Q: What does r2SCAN meta-GGA give for TiY₂BaN₄ [#63]?
A: The minimum Ti–N interatomic distance is 1.87 Å, the minimum Y–N interatomic distance is 2.34 Å and the minimum Ba–N interatomic distance is 2.93 Å.

Task: estimate the r2SCAN meta-GGA result for EuHfS₃O₁₂ [#161].
Answer: magnetic moment 0.41 Bohr magnetons per atom

Q: What does r2SCAN meta-GGA give for CuLaP₂ [#129]?
A: The imaginary part of the dielectric constant due to interband transitions at 3 eV is 15 and the imaginary part of the dielectric constant due to interband transitions at 5 eV is 9.1.

Q: What does r2SCAN meta-GGA give for Cu₉YCa₂ [#166]?
A: The hyperbolic bandwidth is 0.00 eV and the mean imaginary dielectric constant ε₂ due to interband transitions at wavelengths of 800 to 2500 nm is 49.

Task: estimate the HSE06 hybrid DFT result for L12 Pt₃Pd.
Answer: calculated energy gap 0.00 eV

Q: What does r²SCAN+rVV10 give for Pu₂PaK₃Te₆ [#12]?
A: The atomic volume is 36.6 Å³ per atom.

Task: estimate the r2SCAN meta-GGA result for Ba2Ga2Ge2P [C2/m].
Answer: mean imaginary dielectric constant ε₂ due to interband transitions at wavelengths of 800 to 2500 nm 18

Q: What does r2SCAN meta-GGA give for AgMg₃Sc₄ [#123]?
A: The plasma frequency is 3.61 eV, the square root of the mean-square Fermi velocity is 4.01 ×10⁵ m/s, the ρ0 × λ is 16.3 ×10⁻¹⁶ Ω m², the smallest principal plasma frequency is 3.40 eV, the largest principal plasma frequency is 3.71 eV and the best-axis ρλ is 15.2 ×10⁻¹⁶ Ω m².

Task: estimate the r2SCAN meta-GGA result for AlLu₃O₆ [#148].
Answer: average Bader volume per Lu atom 12.1 Å3, average Bader volume per Al atom 3.3 Å3 and average Bader volume per O atom 14.0 Å3

Q: What does r²SCAN+rVV10 give for RbSb2Se4 [P-1]?
A: The elastic modulus c24 is 4.1 GPa, the elastic modulus c25 is 1.4 GPa, the elastic modulus c26 is -0.5 GPa, the elastic modulus c34 is -6.5 GPa, the elastic modulus c35 is 5.4 GPa and the elastic modulus c36 is -0.7 GPa.

Task: estimate the r2SCAN meta-GGA result for CuP₃O₉ [#19].
Answer: calculated Eg^dir 1.15 eV

Task: estimate the r2SCAN meta-GGA result for IrNiHf [#194].
Answer: calculated energy gap 0.00 eV

Q: What does r2SCAN meta-GGA give for Sc4CS2 [Cmmm]?
A: The imaginary part of the dielectric constant due to interband transitions at 0.5 eV is 23, the imaginary part of the dielectric constant due to interband transitions at 0.75 eV is 25, the imaginary part of the dielectric constant due to interband transitions at 1 eV is 16, the imaginary part of the dielectric constant due to interband transitions at 1.25 eV is 11, the imaginary part of the dielectric constant due to interband transitions at 1.5 eV is 9.1 and the imaginary part of the dielectric constant due to interband transitions at 2 eV is 7.0.

Q: What does r2SCAN meta-GGA give for YPd6Zn [P4/mmm]?
A: The mean imaginary dielectric constant ε₂ due to interband transitions at wavelengths of 800 to 2500 nm is 34.

Q: What does r²SCAN+rVV10 shifted to the HSE06 gap give for InTe [#187]?
A: The static index of refraction (electronic only) is 2.99, the electronic contribution to the dielectric constant is 8.96, the real part of the complex refractive index at 589 nm is 3.48, the Δn (long-wavelength limit) is 0.128, the Δn(589 nm) is 0.074 and the photon energy hν at the 1 per micron onset of direct absorption is 1.27 eV.

Q: What does r2SCAN meta-GGA give for Pd₆Ca₂Ge [#166]?
A: The avg. Bader charge (Ca) is 1.41 e, the avg. Bader charge (Pd) is -0.52 e and the avg. Bader charge (Ge) is 0.31 e.

Task: estimate the r2SCAN meta-GGA result for SrCsPS₄ [#11].
Answer: electronic band gap at the r2SCAN level without SOC 2.91 eV

Q: What does r2SCAN meta-GGA give for ZnSrGe [#187]?
A: The atomic volume is 24.7 Å³ per atom.

Q: What does r2SCAN meta-GGA give for SnAu₂P₂ [#63]?
A: The real part of the dielectric constant at a wavelength of 633 nm is 0.58 and the imaginary permittivity ε″ at 633 nm is 14.

Task: estimate the r²SCAN+rVV10 shifted to the HSE06 gap result for AuCsI₂ [#12].
Answer: n(589 nm) at 24° from c 1.94, b-axis refractive index at 589 nm 1.95 and n(589 nm) at 44° from the a axis 2.30

Task: estimate the r²SCAN+rVV10 result for Au₃PtBa₂Sb₄ [#115].
Answer: plasma frequency 3.97 eV, square root of the mean-square Fermi velocity 6.54 ×10⁵ m/s, ρ0 × λ 21.8 ×10⁻¹⁶ Ω m², smallest principal plasma frequency 2.40 eV, largest principal plasma frequency 4.55 eV and best-axis ρλ 17.0 ×10⁻¹⁶ Ω m²

Task: estimate the r2SCAN meta-GGA result for RuNiCaGe₂ [#119] (remark: metallic, and in good metals electrons carry most of the heat).
Answer: κe (Wiedemann–Franz, 300 K) 46 W m-1 K-1, bulk-to-shear modulus ratio 1.69, speed of sound (longitudinal) 5.35 km s⁻¹, transverse sound velocity 3.08 km s⁻¹, average sound velocity 3.42 km s⁻¹, Debye temp. 395 K and κ_min 0.96 W m-1 K-1

Q: What does r2SCAN meta-GGA give for Au₆Ge₂Bi [#12]?
A: The imaginary part of the dielectric constant due to interband transitions at 0.5 eV is 96, the imaginary part of the dielectric constant due to interband transitions at 0.75 eV is 78, the imaginary part of the dielectric constant due to interband transitions at 1 eV is 64, the imaginary part of the dielectric constant due to interband transitions at 1.25 eV is 47, the imaginary part of the dielectric constant due to interband transitions at 1.5 eV is 37 and the imaginary part of the dielectric constant due to interband transitions at 2 eV is 22.

Q: What does r²SCAN + spin-orbit coupling give for W₂AlCsO₈ [#164]?
A: The VB spin splitting is 0.00 meV, the linear-in-k valence-band spin-splitting parameter is 0.00 eV Å, the magnitude of the conduction-band spin splitting is 0.00 meV and the spin-splitting parameter α of the conduction band is 0.00 eV Å.